antiperovskite Co₃MgC by r2SCAN => magnetization M 0.00 μ_B/atom